compound & system & method & remark & result \\
\hline
amorphous In-Ga-Zn-O (In:Ga:Zn = 1:3:6) & Ga atom (bonded to 4 O; 3.26 Å from the defect) at an O vacancy (charge +2; the missing O was bonded to 2 Ga and 2 Zn; nearest metals Zn at 2.1 Å, Ga at 2.5 Å, Zn at 2.5 Å, Ga at 3.3 Å and Ga at 3.3 Å) & DFT (r2SCAN) & not checked against measurements; a learned potential made the glass; includes a lasting rearrangement of the glass; without the cell's charged background, about 0.2 eV higher per unit of positive charge; with the core hole its sign may differ & initial-state chemical shift of the Ga 1s binding energy from its mean in the defect-free film 0.20 eV; change in the atom's initial-state Ga 1s binding energy on introducing the defect -0.31 eV \\
amorphous gallium-zinc oxide (1:1 Ga:Zn) & Ga atom (with a share of the trapped electrons; neighbours O at 1.86, 1.90 and 1.95 Å; nearest metal Zn at 2.40 Å; 4.0 Å from the defect) at interstitial H (charge -1; as a hydroxyl; nearest metals Zn at 2.4 Å, Ga at 2.4 Å, Zn at 2.4 Å, Zn at 2.6 Å and Ga at 3.2 Å) & DFT (r2SCAN) & not checked against measurements; a learned potential made the glass; metals trap two of the electrons; includes a lasting rearrangement of the glass; without the cell's charged background, about 0.2 eV higher per unit of positive charge; with the core hole its sign may differ & initial-state chemical shift of the Ga 1s binding energy from its mean in the defect-free film -0.21 eV; change in the atom's initial-state Ga 1s binding energy on introducing the defect -0.64 eV \\
amorphous indium-gallium oxide (2:1 In:Ga) & Ga atom (bonded to 4 O; to 5 O without the defect; 2.33 Å from the defect) at an O vacancy (charge +2; the missing O was bonded to 2 In and 2 Ga; nearest metals Ga at 2.3 Å, Ga at 2.3 Å, In at 2.4 Å, In at 2.4 Å and In at 3.6 Å) & DFT (r2SCAN) & not checked against measurements; a learned potential made the glass; without the cell's charged background, about 0.2 eV higher per unit of positive charge; with the core hole its sign may differ & initial-state chemical shift of the Ga 1s binding energy from its mean in the defect-free film 0.48 eV; change in the atom's initial-state Ga 1s binding energy on introducing the defect 0.44 eV \\
amorphous In-Ga-Zn-O (In:Ga:Zn = 3:2:1) & Ga atom (bonded to 4 O; 3.05 Å from the defect) at interstitial H (charge -1; as H on metal; nearest metals In at 1.8 Å, Ga at 2.0 Å, Zn at 2.0 Å, Ga at 2.8 Å and Ga at 3.1 Å) & DFT (r2SCAN) & not checked against measurements; a learned potential made the glass; usually not the lowest form at this charge; without the cell's charged background, about 0.2 eV higher per unit of positive charge; with the core hole its sign may differ & initial-state chemical shift of the Ga 1s binding energy from its mean in the defect-free film 0.45 eV; change in the atom's initial-state Ga 1s binding energy on introducing the defect -0.03 eV \\
amorphous indium-gallium oxide (1:5 In:Ga) & Ga atom (bonded to 5 O; 3.87 Å from the defect) at an O vacancy holding two H (charge +2; as one H on metal and a hydroxyl; the missing O was bonded to 3 Ga; nearest metals Ga at 1.9 Å, Ga at 1.9 Å, Ga at 3.1 Å, Ga at 3.8 Å and Ga at 3.9 Å) & DFT (r2SCAN) & not checked against measurements; a learned potential made the glass; without the cell's charged background, about 0.2 eV higher per unit of positive charge; with the core hole its sign may differ & initial-state chemical shift of the Ga 1s binding energy from its mean in the defect-free film 0.00 eV; change in the atom's initial-state Ga 1s binding energy on introducing the defect 0.36 eV \\
amorphous In-Ga-Zn-O (In:Ga:Zn = 3:1:2) & Ga atom (bonded to 4 O; 3.95 Å from the defect) at an O vacancy holding two H (charge +2; as one H on metal and a hydroxyl; the missing O was bonded to 1 In and 2 Zn; nearest metals Zn at 1.9 Å, Zn at 2.0 Å, In at 2.1 Å, In at 3.3 Å and Ga at 3.4 Å) & DFT (r2SCAN) & not checked against measurements; a learned potential made the glass; without the cell's charged background, about 0.2 eV higher per unit of positive charge; with the core hole its sign may differ & initial-state chemical shift of the Ga 1s binding energy from its mean in the defect-free film 0.21 eV; change in the atom's initial-state Ga 1s binding energy on introducing the defect 0.10 eV \\
amorphous In-Ga-Zn oxide (In:Ga:Zn = 2:3:1) & Ga atom (bonded to 4 O; 2.08 Å from the defect) at an O vacancy with one H 3.9 Å away (charge -1; as H on metal; the missing O was bonded to 1 In, 2 Ga and 1 Zn; the metals nearest to the vacant site are Zn at 1.5 Å, Ga at 1.8 Å, Ga at 2.1 Å, Zn at 2.6 Å and In at 3.6 Å) & DFT (r2SCAN) & not checked against measurements; a learned potential made the glass; metals trap two of the electrons, and in HSE06 such forms are almost never as stable as charge +1; without the cell's charged background, about 0.2 eV higher per unit of positive charge; with the core hole its sign may differ & initial-state chemical shift of the Ga 1s binding energy from its mean in the defect-free film -0.12 eV; change in the atom's initial-state Ga 1s binding energy on introducing the defect -0.23 eV \\
amorphous indium-gallium oxide (1:1 In:Ga) & Ga atom (bonded to 5 O; 2.69 Å from the defect) at interstitial H (charge +1; as a hydroxyl; nearest metals In at 2.5 Å, Ga at 2.7 Å, In at 2.7 Å, In at 2.8 Å and Ga at 2.9 Å) & DFT (r2SCAN) & not checked against measurements; a learned potential made the glass; without the cell's charged background, about 0.2 eV higher per unit of positive charge; with the core hole its sign may differ & initial-state chemical shift of the Ga 1s binding energy from its mean in the defect-free film 0.18 eV; change in the atom's initial-state Ga 1s binding energy on introducing the defect 0.31 eV \\
amorphous indium-gallium oxide (1:2 In:Ga) & Ga atom (bonded to 4 O; 3.57 Å from the defect) at interstitial H (charge -1; as H on metal; nearest metals Ga at 1.5 Å, Ga at 2.5 Å, Ga at 3.0 Å, Ga at 3.1 Å and Ga at 3.3 Å) & DFT (r2SCAN) & not checked against measurements; a learned potential made the glass; usually not the lowest form at this charge; without the cell's charged background, about 0.2 eV higher per unit of positive charge; with the core hole its sign may differ & initial-state chemical shift of the Ga 1s binding energy from its mean in the defect-free film -0.23 eV; change in the atom's initial-state Ga 1s binding energy on introducing the defect -0.32 eV \\
amorphous gallium-zinc oxide (1:2 Ga:Zn) & Ga atom (bonded to 4 O; to 5 O without the defect; 2.29 Å from the defect) at an O vacancy with one H 3.8 Å away (charge -1; as H on metal; the missing O was bonded to 2 Ga and 1 Zn; the metals nearest to the vacant site are Zn at 1.7 Å, Ga at 1.8 Å, Zn at 2.1 Å, Zn at 2.4 Å and Zn at 2.8 Å) & DFT (r2SCAN) & not checked against measurements; a learned potential made the glass; metals trap two of the electrons, and in HSE06 such forms are almost never as stable as charge +1; without the cell's charged background, about 0.2 eV higher per unit of positive charge; with the core hole its sign may differ & initial-state chemical shift of the Ga 1s binding energy from its mean in the defect-free film 0.04 eV; change in the atom's initial-state Ga 1s binding energy on introducing the defect -0.07 eV \\
amorphous gallium-zinc oxide (5:1 Ga:Zn) & Ga atom (bonded to 4 O; 3.39 Å from the defect) at interstitial H (charge -1; as H on metal; nearest metals Ga at 1.5 Å, Ga at 2.7 Å, Ga at 2.8 Å, Ga at 3.2 Å and Zn at 3.4 Å) & DFT (r2SCAN) & not checked against measurements; a learned potential made the glass; usually not the lowest form at this charge; without the cell's charged background, about 0.2 eV higher per unit of positive charge; with the core hole its sign may differ & initial-state chemical shift of the Ga 1s binding energy from its mean in the defect-free film 0.23 eV; change in the atom's initial-state Ga 1s binding energy on introducing the defect 0.40 eV \\
amorphous form of Ga2O3 & Ga atom (bonded to 6 O; 3.31 Å from the defect) at an O vacancy with one H 2.5 Å away (charge -1; as H on metal; the missing O was bonded to 3 Ga; the metals nearest to the vacant site are Ga at 1.1 Å, Ga at 1.6 Å, Ga at 2.5 Å, Ga at 3.1 Å and Ga at 3.4 Å) & DFT (r2SCAN) & not checked against measurements; a learned potential made the glass; metals trap two of the electrons; without the cell's charged background, about 0.2 eV higher per unit of positive charge; with the core hole its sign may differ & initial-state chemical shift of the Ga 1s binding energy from its mean in the defect-free film -0.34 eV; change in the atom's initial-state Ga 1s binding energy on introducing the defect 0.17 eV \\
amorphous gallium-zinc oxide (2:1 Ga:Zn) & Ga atom (bonded to 4 O; 3.53 Å from the defect) at an O vacancy with one H 2.0 Å away (charge -1; as H on metal; the missing O was bonded to 2 Ga and 2 Zn; the metals nearest to the vacant site are Ga at 1.5 Å, Zn at 1.6 Å, Ga at 2.0 Å, Zn at 2.7 Å and Zn at 2.8 Å) & DFT (r2SCAN) & not checked against measurements; a learned potential made the glass; metals trap two of the electrons; without the cell's charged background, about 0.2 eV higher per unit of positive charge; with the core hole its sign may differ & initial-state chemical shift of the Ga 1s binding energy from its mean in the defect-free film -0.10 eV; change in the atom's initial-state Ga 1s binding energy on introducing the defect -0.02 eV \\
amorphous InGaZnO4 of low density (5.24 g/cm³) & Ga atom (bonded to 4 O; 3.93 Å from the defect) at an O vacancy with one H 2.6 Å away (charge -1; as H on metal; the missing O was bonded to 2 In and 2 Zn; the metals nearest to the vacant site are In at 1.6 Å, In at 2.0 Å, Zn at 2.2 Å, Zn at 2.3 Å and Ga at 3.4 Å) & DFT (r2SCAN) & not checked against measurements; a learned potential made the glass; metals trap two of the electrons, and in HSE06 such forms are almost never as stable as charge +1; without the cell's charged background, about 0.2 eV higher per unit of positive charge; with the core hole its sign may differ & initial-state chemical shift of the Ga 1s binding energy from its mean in the defect-free film -0.16 eV; change in the atom's initial-state Ga 1s binding energy on introducing the defect -0.22 eV \\
amorphous In-Ga-Zn-O (In:Ga:Zn = 1:1:2) & Ga atom (neighbours O at 1.82, 1.85 and 1.87 Å; H at 1.65 Å; nearest metal Ga at 3.00 Å; 1.65 Å from the defect) at an O vacancy holding two H (charge +2; as one H on metal and a hydroxyl; the missing O was bonded to 1 Ga and 2 Zn; nearest metals Ga at 1.9 Å, Zn at 2.0 Å, Zn at 2.5 Å, Ga at 3.3 Å and Zn at 3.4 Å) & DFT (r2SCAN) & not checked against measurements; a learned potential made the glass; without the cell's charged background, about 0.2 eV higher per unit of positive charge; with the core hole its sign may differ & initial-state chemical shift of the Ga 1s binding energy from its mean in the defect-free film 0.53 eV; change in the atom's initial-state Ga 1s binding energy on introducing the defect 0.64 eV \\
amorphous In-Ga-Zn oxide (In:Ga:Zn = 4:1:1) & Ga atom (neighbours O at 1.91, 1.94, 1.97, 1.97 and 1.99 Å; nearest metal Zn at 3.00 Å), defect-free, quenched sample 5 & DFT (r2SCAN) & not checked against measurements; a learned potential made the glass & initial-state chemical shift of the Ga 1s binding energy from its mean in the defect-free film 0.20 eV \\
amorphous In-Ga-Zn-O (In:Ga:Zn = 3:1:1) & Ga atom (with a share of the trapped electrons; neighbours O at 1.86, 1.90 and 1.91 Å; nearest metal In at 2.70 Å; 1.71 Å from the defect) at an O vacancy with one H 2.9 Å away (charge -1; as H on metal; the missing O was bonded to 2 In, 1 Ga and 1 Zn; the metals nearest to the vacant site are In at 1.4 Å, Ga at 1.7 Å, In at 2.5 Å, Zn at 2.5 Å and In at 3.6 Å) & DFT (r2SCAN) & not checked against measurements; a learned potential made the glass; metals trap two of the electrons, and in HSE06 such forms are almost never as stable as charge +1; without the cell's charged background, about 0.2 eV higher per unit of positive charge; with the core hole its sign may differ & initial-state chemical shift of the Ga 1s binding energy from its mean in the defect-free film -0.01 eV; change in the atom's initial-state Ga 1s binding energy on introducing the defect 0.12 eV \\
amorphous In-Ga-Zn oxide (In:Ga:Zn = 1:3:2) & Ga atom (bonded to 5 O; 3.56 Å from the defect) at interstitial H (charge +1; as a hydroxyl; nearest metals Ga at 2.3 Å, Ga at 2.4 Å, Zn at 2.5 Å, Zn at 2.9 Å and Ga at 3.1 Å) & DFT (r2SCAN) & not checked against measurements; a learned potential made the glass; includes a lasting rearrangement of the glass; without the cell's charged background, about 0.2 eV higher per unit of positive charge; with the core hole its sign may differ & initial-state chemical shift of the Ga 1s binding energy from its mean in the defect-free film -0.28 eV; change in the atom's initial-state Ga 1s binding energy on introducing the defect -0.01 eV \\
amorphous In-Ga-Zn oxide (In:Ga:Zn = 1:2:1) & Ga atom (bonded to 4 O; 3.40 Å from the defect) (the higher in shift of 2 such) at an O vacancy (charge +2; the missing O was bonded to 1 In, 1 Ga and 1 Zn; nearest metals Ga at 1.9 Å, Zn at 2.1 Å, In at 3.0 Å, In at 3.1 Å and In at 3.4 Å) & DFT (r2SCAN) & not checked against measurements; a learned potential made the glass; the structure isn't a minimum in HSE06; includes a lasting rearrangement of the glass; without the cell's charged background, about 0.2 eV higher per unit of positive charge; with the core hole its sign may differ & initial-state chemical shift of the Ga 1s binding energy from its mean in the defect-free film 0.53 eV; change in the atom's initial-state Ga 1s binding energy on introducing the defect 0.58 eV \\
amorphous gallium-zinc oxide (1:5 Ga:Zn) & Ga atom (neighbours O at 1.84, 1.85 and 1.86 Å; H at 1.62 Å; nearest metal Zn at 3.01 Å; 1.62 Å from the defect) at an O vacancy holding one H (charge +1; as H on metal; the missing O was bonded to 2 Ga and 1 Zn; nearest metals Ga at 1.7 Å, Zn at 2.0 Å, Ga at 2.9 Å, Zn at 3.1 Å and Ga at 3.4 Å) & DFT (r2SCAN) & not checked against measurements; a learned potential made the glass; without the cell's charged background, about 0.2 eV higher per unit of positive charge; with the core hole its sign may differ & initial-state chemical shift of the Ga 1s binding energy from its mean in the defect-free film 0.61 eV; change in the atom's initial-state Ga 1s binding energy on introducing the defect 0.44 eV \\
amorphous In-Ga-Zn-O (In:Ga:Zn = 1:4:1) & Ga atom (neighbours O at 1.84, 1.88, 1.93, 1.94 and 2.17 Å; nearest metal Zn at 2.90 Å; 2.62 Å from the defect) at interstitial H (charge +1; as a hydroxyl; nearest metals Zn at 2.5 Å, Ga at 2.5 Å, Ga at 2.6 Å, Zn at 2.6 Å and Ga at 2.7 Å) & DFT (r2SCAN) & not checked against measurements; a learned potential made the glass; without the cell's charged background, about 0.2 eV higher per unit of positive charge; with the core hole its sign may differ & initial-state chemical shift of the Ga 1s binding energy from its mean in the defect-free film 0.22 eV; change in the atom's initial-state Ga 1s binding energy on introducing the defect 0.39 eV \\
amorphous In-Ga-Zn-O (In:Ga:Zn = 10:1:1) & Ga atom (bonded to 4 O; 2.77 Å from the defect) at an O vacancy holding two H (charge +2; as one H on metal and a hydroxyl; the missing O was bonded to 2 Ga and 1 Zn; nearest metals Ga at 1.8 Å, Zn at 1.9 Å, Ga at 2.8 Å, Ga at 3.2 Å and In at 3.5 Å) & DFT (r2SCAN) & not checked against measurements; a learned potential made the glass; without the cell's charged background, about 0.2 eV higher per unit of positive charge; with the core hole its sign may differ & initial-state chemical shift of the Ga 1s binding energy from its mean in the defect-free film -0.15 eV; change in the atom's initial-state Ga 1s binding energy on introducing the defect 0.13 eV \\
amorphous In-Ga-Zn-O (In:Ga:Zn = 2:1:2) & Ga atom (bonded to 5 O; to 4 O without the defect; 3.20 Å from the defect) at an O vacancy (charge 0; the missing O was bonded to 2 In and 1 Ga; nearest metals In at 1.5 Å, In at 2.0 Å, Ga at 2.1 Å, Ga at 3.2 Å and Zn at 3.4 Å) & DFT (r2SCAN) & not checked against measurements; a learned potential made the glass; with the core hole its sign may differ & initial-state chemical shift of the Ga 1s binding energy from its mean in the defect-free film -0.31 eV; change in the atom's initial-state Ga 1s binding energy on introducing the defect -0.39 eV \\